DFT results

HSE run on hexagonal GaN, point defect Pt_{Ga}, charge -1, spin 1, about C3v symmetry, nucleus: Ga with 4 N at 1.93 to 1.95 Å, 6.38 Å from the atom with the most spin, mean of 6 alike (remark: the isotropic part lacks core polarization) finished: smallest-magnitude principal value of the ⁶⁹Ga hyperfine tensor = 2.62 MHz, intermediate-magnitude principal value of the ⁶⁹Ga hyperfine tensor = 2.68 MHz, largest-magnitude principal value of the ⁶⁹Ga hyperfine tensor = 3.41 MHz